Simulation summary

crystal & method & ⟨m$_h$*⟩ [m_0] & electron density-of-states effective mass [m_0] & m*$_e$ along the lightest axis [m_0] & m*$_e$ along the heaviest axis [m_0] & energy of the next band above the CBM at the same k-point, relative to the CBM [eV] & m*$_{DOS}$,h [m_0] \\
\hline
thortveitite-type scandium pyrogermanate & a calculation of effective masses (r2SCAN on HSE06's structure, without spin-orbit coupling) & 7.01 & 2.78 & 1.75 & 3.76 & 0.53 & 13.25 \\